Computed values

gaseous BMe(NH2)2, name: diamino(methyl)borane by binary-encounter-Bethe (BEB) theory on Hartree-Fock orbitals with an ωB97M-V threshold (remark: not checked against measurements) => electron-impact ionization rate coefficient (Maxwellian electrons, kT = 2 eV) 2.3e-16 m³/s, electron-impact ionization rate coefficient (Maxwellian electrons, kT = 3 eV) 1.8e-15 m³/s, electron-impact ionization rate coefficient (Maxwellian electrons, kT = 5 eV) 1.2e-14 m³/s, electron-impact ionization rate coefficient (Maxwellian electrons, kT = 10 eV) 6.4e-14 m³/s
gaseous Nb(NtBu)(OH)2, name: (tert-butylimido)dihydroxoniobium by binary-encounter-Bethe (BEB) theory on Hartree-Fock orbitals with an ωB97M-V threshold (remark: not checked against measurements; Hartree-Fock's electronic state may differ from DFT's) => electron-impact ionization rate coefficient (Maxwellian electrons, kT = 2 eV) 6.6e-16 m³/s, electron-impact ionization rate coefficient (Maxwellian electrons, kT = 3 eV) 4.3e-15 m³/s, electron-impact ionization rate coefficient (Maxwellian electrons, kT = 5 eV) 2.6e-14 m³/s, electron-impact ionization rate coefficient (Maxwellian electrons, kT = 10 eV) 1.3e-13 m³/s
gaseous ReCl5, name: rhenium pentachloride by binary-encounter-Bethe (BEB) theory on Hartree-Fock orbitals with an ωB97M-V threshold (remark: not checked against measurements; its ionization threshold is unsure; Hartree-Fock's electronic state may differ from DFT's) => electron-impact ionization rate coefficient (Maxwellian electrons, kT = 2 eV) 3.1e-16 m³/s, electron-impact ionization rate coefficient (Maxwellian electrons, kT = 3 eV) 2.9e-15 m³/s, electron-impact ionization rate coefficient (Maxwellian electrons, kT = 5 eV) 2.2e-14 m³/s, electron-impact ionization rate coefficient (Maxwellian electrons, kT = 10 eV) 1.2e-13 m³/s
gaseous SiH(NH2)2, name: diamidohydridosilicon by binary-encounter-Bethe (BEB) theory on Hartree-Fock orbitals with an ωB97M-V threshold (remark: not checked against measurements) => electron-impact ionization rate coefficient (Maxwellian electrons, kT = 2 eV) 6.2e-16 m³/s, electron-impact ionization rate coefficient (Maxwellian electrons, kT = 3 eV) 3.2e-15 m³/s, electron-impact ionization rate coefficient (Maxwellian electrons, kT = 5 eV) 1.6e-14 m³/s, electron-impact ionization rate coefficient (Maxwellian electrons, kT = 10 eV) 6.9e-14 m³/s
gaseous TeF3, name: tellurium trifluoride by binary-encounter-Bethe (BEB) theory on Hartree-Fock orbitals with an ωB97M-V threshold (remark: not checked against measurements) => electron-impact ionization rate coefficient (Maxwellian electrons, kT = 2 eV) 5e-17 m³/s, electron-impact ionization rate coefficient (Maxwellian electrons, kT = 3 eV) 5e-16 m³/s, electron-impact ionization rate coefficient (Maxwellian electrons, kT = 5 eV) 4.3e-15 m³/s, electron-impact ionization rate coefficient (Maxwellian electrons, kT = 10 eV) 2.9e-14 m³/s
gaseous CH3CF3, name: 1,1,1-trifluoroethane by binary-encounter-Bethe (BEB) theory on Hartree-Fock orbitals with an ωB97M-V threshold (remark: not checked against measurements) => electron-impact ionization rate coefficient (Maxwellian electrons, kT = 2 eV) 1.4e-17 m³/s, electron-impact ionization rate coefficient (Maxwellian electrons, kT = 3 eV) 2.5e-16 m³/s, electron-impact ionization rate coefficient (Maxwellian electrons, kT = 5 eV) 3.1e-15 m³/s, electron-impact ionization rate coefficient (Maxwellian electrons, kT = 10 eV) 2.6e-14 m³/s
gaseous RhCl3, name: rhodium trichloride by binary-encounter-Bethe (BEB) theory on Hartree-Fock orbitals with an ωB97M-V threshold (remark: not checked against measurements; Hartree-Fock's electronic state may differ from DFT's; a ground state's spin is unsure) => electron-impact ionization rate coefficient (Maxwellian electrons, kT = 2 eV) 2.7e-16 m³/s, electron-impact ionization rate coefficient (Maxwellian electrons, kT = 3 eV) 2.5e-15 m³/s, electron-impact ionization rate coefficient (Maxwellian electrons, kT = 5 eV) 1.7e-14 m³/s, electron-impact ionization rate coefficient (Maxwellian electrons, kT = 10 eV) 9.4e-14 m³/s
gaseous SiHMe2Cl, name: chlorodimethylsilane by binary-encounter-Bethe (BEB) theory on Hartree-Fock orbitals with an ωB97M-V threshold (remark: not checked against measurements) => electron-impact ionization rate coefficient (Maxwellian electrons, kT = 2 eV) 2.1e-16 m³/s, electron-impact ionization rate coefficient (Maxwellian electrons, kT = 3 eV) 2.1e-15 m³/s, electron-impact ionization rate coefficient (Maxwellian electrons, kT = 5 eV) 1.5e-14 m³/s, electron-impact ionization rate coefficient (Maxwellian electrons, kT = 10 eV) 8.4e-14 m³/s
gaseous InCl2(NiPr2), name: dichloro(diisopropylamido)indium by binary-encounter-Bethe (BEB) theory on Hartree-Fock orbitals with an ωB97M-V threshold (remark: not checked against measurements) => electron-impact ionization rate coefficient (Maxwellian electrons, kT = 2 eV) 5.6e-16 m³/s, electron-impact ionization rate coefficient (Maxwellian electrons, kT = 3 eV) 4.6e-15 m³/s, electron-impact ionization rate coefficient (Maxwellian electrons, kT = 5 eV) 3.1e-14 m³/s, electron-impact ionization rate coefficient (Maxwellian electrons, kT = 10 eV) 1.7e-13 m³/s
gaseous W(SiMe3)F5, name: pentafluoro(trimethylsilyl)tungsten by binary-encounter-Bethe (BEB) theory on Hartree-Fock orbitals with an ωB97M-V threshold (remark: not checked against measurements; Hartree-Fock's electronic state may differ from DFT's) => electron-impact ionization rate coefficient (Maxwellian electrons, kT = 2 eV) 1.8e-16 m³/s, electron-impact ionization rate coefficient (Maxwellian electrons, kT = 3 eV) 1.8e-15 m³/s, electron-impact ionization rate coefficient (Maxwellian electrons, kT = 5 eV) 1.5e-14 m³/s, electron-impact ionization rate coefficient (Maxwellian electrons, kT = 10 eV) 9.6e-14 m³/s
gaseous SnMeCl2, name: dichloro(methyl)tin by binary-encounter-Bethe (BEB) theory on Hartree-Fock orbitals with an ωB97M-V threshold (remark: not checked against measurements) => electron-impact ionization rate coefficient (Maxwellian electrons, kT = 2 eV) 3.4e-16 m³/s, electron-impact ionization rate coefficient (Maxwellian electrons, kT = 3 eV) 2.8e-15 m³/s, electron-impact ionization rate coefficient (Maxwellian electrons, kT = 5 eV) 1.8e-14 m³/s, electron-impact ionization rate coefficient (Maxwellian electrons, kT = 10 eV) 9.4e-14 m³/s
gaseous RhCl2, name: rhodium dichloride by binary-encounter-Bethe (BEB) theory on Hartree-Fock orbitals with an ωB97M-V threshold (remark: not checked against measurements; Hartree-Fock's electronic state may differ from DFT's) => electron-impact ionization rate coefficient (Maxwellian electrons, kT = 2 eV) 2.1e-16 m³/s, electron-impact ionization rate coefficient (Maxwellian electrons, kT = 3 eV) 1.9e-15 m³/s, electron-impact ionization rate coefficient (Maxwellian electrons, kT = 5 eV) 1.4e-14 m³/s, electron-impact ionization rate coefficient (Maxwellian electrons, kT = 10 eV) 7.4e-14 m³/s
gaseous Zr(SH), name: (sulfanyl)zirconium by binary-encounter-Bethe (BEB) theory on Hartree-Fock orbitals with an ωB97M-V threshold (remark: not checked against measurements; Hartree-Fock's electronic state may differ from DFT's; a ground state's spin is unsure) => electron-impact ionization rate coefficient (Maxwellian electrons, kT = 2 eV) 1.9e-15 m³/s, electron-impact ionization rate coefficient (Maxwellian electrons, kT = 3 eV) 8.7e-15 m³/s, electron-impact ionization rate coefficient (Maxwellian electrons, kT = 5 eV) 3.4e-14 m³/s, electron-impact ionization rate coefficient (Maxwellian electrons, kT = 10 eV) 1.2e-13 m³/s
gaseous TaF5(NHMe2), name: (dimethylamine)pentafluorotantalum by binary-encounter-Bethe (BEB) theory on Hartree-Fock orbitals with an ωB97M-V threshold (remark: not checked against measurements; Hartree-Fock's electronic state may differ from DFT's) => electron-impact ionization rate coefficient (Maxwellian electrons, kT = 2 eV) 4.9e-17 m³/s, electron-impact ionization rate coefficient (Maxwellian electrons, kT = 3 eV) 7e-16 m³/s, electron-impact ionization rate coefficient (Maxwellian electrons, kT = 5 eV) 7.6e-15 m³/s, electron-impact ionization rate coefficient (Maxwellian electrons, kT = 10 eV) 6.1e-14 m³/s
gaseous Rh(MeCp)(C2H4)2, name: bis(ethylene)(methylcyclopentadienyl)rhodium by binary-encounter-Bethe (BEB) theory on Hartree-Fock orbitals with an ωB97M-V threshold (remark: not checked against measurements; Hartree-Fock's electronic state may differ from DFT's) => electron-impact ionization rate coefficient (Maxwellian electrons, kT = 2 eV) 1.3e-15 m³/s, electron-impact ionization rate coefficient (Maxwellian electrons, kT = 3 eV) 7.9e-15 m³/s, electron-impact ionization rate coefficient (Maxwellian electrons, kT = 5 eV) 4.3e-14 m³/s, electron-impact ionization rate coefficient (Maxwellian electrons, kT = 10 eV) 2.1e-13 m³/s
gaseous CI, name: iodomethylidyne radical by binary-encounter-Bethe (BEB) theory on Hartree-Fock orbitals with an ωB97M-V threshold (remark: not checked against measurements) => electron-impact ionization rate coefficient (Maxwellian electrons, kT = 2 eV) 3.2e-16 m³/s, electron-impact ionization rate coefficient (Maxwellian electrons, kT = 3 eV) 2.3e-15 m³/s, electron-impact ionization rate coefficient (Maxwellian electrons, kT = 5 eV) 1.3e-14 m³/s, electron-impact ionization rate coefficient (Maxwellian electrons, kT = 10 eV) 5.9e-14 m³/s